DFT results

a C dangling bond (backed by three Si) near the interface of Al2O3 on 4H-SiC(0001), 1.0 Å into the 4H-SiC from interface 2, the C face, (000-1), of 4H-SiC against Al2O3, total charge +1, reaction: C-H → bare C + H in a nearby bond by HSE06 (remark: one path at one site in one model; this method missed its lab check) → energy of the initial state relative to the neutral passivated site alone and a hole at the valence edge of 4H-SiC -0.09 eV, energy of the transition state relative to the neutral passivated site alone and a hole at the valence edge of 4H-SiC 2.73 eV